Calculated properties

compound	symmetry	method	remark	Pugh's ratio B/G	longitudinal sound velocity vL [km/s]	transverse sound velocity [km/s]	Debye velocity [km/s]	Debye temperature [K]	minimum lattice thermal conductivity κ_min [W/mK]	measured
Cu4RbSe3	#123	r²SCAN	metallic, and in good metals electrons carry most of the heat	2.61	3.37	1.70	1.90	208	0.51	-
MoWMg2O6	#1	r2SCAN+U	-	2.17	6.82	3.64	4.07	545	1.6	-
Al3CuHf3Ge2	#189	r²SCAN	metallic, and in good metals electrons carry most of the heat	1.82	5.06	2.85	3.17	370	0.92	-
WO3	Cmcm	r²SCAN	-	2.30	6.03	3.16	3.54	437	1.2	WO3 (phase not stated): Debye temperature = 380 K (1 to 55 K, calorimetric, heat capacity)
Zn4TiHf	#47	r²SCAN	metallic, and in good metals electrons carry most of the heat	1.54	5.02	2.96	3.28	389	0.97	-
VPrO3	#14	r2SCAN+U	-	2.33	6.59	3.44	3.85	500	1.4	-
Ba3InB3O9	#148	r²SCAN	-	2.12	5.19	2.79	3.12	386	1.0	-
Mo3Sr4O10	#71	r2SCAN+U	metallic, and in good metals electrons carry most of the heat	2.00	6.84	3.75	4.18	523	1.4	-
CoSiO3	Pbca	r2SCAN+U	-	1.65	6.70	3.87	4.30	582	1.7	-
Ni2La5As	#140	r²SCAN	metallic, and in good metals electrons carry most of the heat	4.94	3.05	1.22	1.38	138	0.34	-
ZnDyCsTe3	#63	r2SCAN+rVV10	-	1.55	2.73	1.61	1.78	161	0.31	-
In3Pt4Sc	#139	r²SCAN	metallic, and in good metals electrons carry most of the heat	6.21	3.73	1.36	1.54	177	0.53	-
Li12Na3RbSi4O16	#87	r²SCAN	-	1.83	7.01	3.95	4.39	601	1.8	-
AuPtMgY	#216	r²SCAN	metallic, and in good metals electrons carry most of the heat	6.42	3.43	1.23	1.40	154	0.45	-
ZrAgGa	P-62m	r²SCAN	metallic, and in good metals electrons carry most of the heat	1.97	5.04	2.77	3.09	349	0.85	-
Tl3Tb	#221	r²SCAN	metallic, and in good metals electrons carry most of the heat	3.00	2.57	1.24	1.39	139	0.32	-
V2CaO5	#59	r2SCAN+U	-	1.64	6.28	3.64	4.04	518	1.4	-
CuSr2F8	#2	r²SCAN	-	2.72	3.55	1.76	1.98	246	0.69	-
Zr3CoCu2	Cmmm	r²SCAN	metallic, and in good metals electrons carry most of the heat	2.69	5.01	2.49	2.80	323	0.84	-
In8PtLa2	#123	r²SCAN	metallic, and in good metals electrons carry most of the heat	1.90	3.66	2.03	2.26	229	0.50	-
LaPdAu2	Cmcm	r²SCAN	metallic, and in good metals electrons carry most of the heat	4.13	3.39	1.45	1.64	176	0.45	-
ScAgSrTe3	#11	r2SCAN+rVV10	-	2.18	3.36	1.79	2.00	194	0.41	-
InPd4Ca2As3	#115	r²SCAN	metallic, and in good metals electrons carry most of the heat	3.68	4.26	1.90	2.15	237	0.62	-
CrAg3F6	#167	r2SCAN+U	-	5.63	2.93	1.11	1.26	154	0.48	-
Ba2YTiO6	Fm-3m	r²SCAN	metallic, and in good metals electrons carry most of the heat	1.94	6.41	3.54	3.95	479	1.2	-
BiRh2Sb	#14	r²SCAN	metallic, and in good metals electrons carry most of the heat	2.81	4.20	2.06	2.32	254	0.63	-
tin monosulfide (SnS)	#38	r2SCAN+rVV10	metallic, and in good metals electrons carry most of the heat	1.46	3.19	1.91	2.11	213	0.45	SnS (Pnma): longitudinal speed of sound = 3715 m/s, or 3.715 km/s (ultrasonic pulse echo), transverse speed of sound = 1701 m/s, or 1.701 km/s (ultrasonic pulse echo); SnS (orthorhombic, Pnma): Debye temperature = 270 K (80 K)
Sn3Bi2Se6	#166	r2SCAN+rVV10	-	1.67	3.32	1.91	2.13	209	0.43	-
Ga6La2Ba	#191	r²SCAN	metallic, and in good metals electrons carry most of the heat	1.32	4.49	2.75	3.04	308	0.64	-
In3Au4La	#166	r²SCAN	metallic, and in good metals electrons carry most of the heat	4.37	2.89	1.21	1.37	144	0.37	-
FeBaP	#129	r2SCAN+rVV10	metallic, and in good metals electrons carry most of the heat	1.94	3.34	1.85	2.06	208	0.45	-
ZnNi5Ti4	#123	r²SCAN	metallic, and in good metals electrons carry most of the heat	4.77	5.59	2.26	2.56	324	1.0	-